Computed values

crystal, system, theory, remark, "ΔE_rxn per pair of charges added to the faces (clean-slab reference, H₂O consumed, exothermic if negative) [eV]"
unsupported (001) nanosheet comprising 2 cationic layers of orthorhombic Pca21-HfO₂, "polar axis c, with 1 × (OH⁻ added on the positive face and H⁺ added on the negative face) per 26 Å² cell", r2SCAN on r2SCAN+rVV10 geometries, "not checked against measurements; rough, as the bare film leaves this phase", -0.661